H-occupied O vacancy in amorphous Ga-Zn oxide with Ga:Zn = 1:1, mean over sites, EF = Ec, versus ½O₂ and ½H₂ | HSE06 (relaxed in HSE06) (remark: a learned potential made the glass; not checked against measurements; some of its traps are shallow in r2SCAN, and may ionise in a larger cell) | formation energy in charge state -1: 4.21 eV
MoO₂Cl(a) → MoO₂(a) + Cl(a) on the Mo(111) facet | harmonic transition-state theory on rev-vdW-DF2 (remark: this method missed its lab check on barriers) | 200 °C forward rate constant, log10(k/s⁻¹): 10.3 | 300 °C forward rate constant, log10(k/s⁻¹): 10.8 | 400 °C forward rate constant, log10(k/s⁻¹): 11.1 | base-10 logarithm of the per-site reverse rate constant in s⁻¹ at 300 °C and unit coverages: 9.5
wurtzite AlN, substitutional oxygen impurity at the nitrogen site, charge +1, atom: N with 4 Al at 1.87 to 1.91 Å, 3.1 Å from the defect | r²SCAN ΔSCF (remark: such values missed their lab check) | N 1s BE shift vs. pristine crystal: 0.60 eV | initial-state term of ΔEB(N 1s) (defective minus perfect crystal): 0.60 eV | final-state contribution to the N 1s core-level shift relative to the perfect crystal: 0.00 eV
amorphous SiO₂ with 4.1 OH groups/nm², adsorbed product of the step O-H* + O-Sn(NMe2)3* → (O)2Sn(NMe2)2* + HNMe2 (earlier: Sn(NMe2)4 binds at O-H and loses NMe2 as HNMe2), surface concentration Γ = 0.69 nm⁻² | r²SCAN on r²SCAN+rVV10 geometries (remark: one small patch, and a learned potential made the glass; the surface is metastable, as it has a lower form; the product may have lower forms) | adsorbate-induced vacuum level shift relative to the adsorbate-free surface: -0.76 eV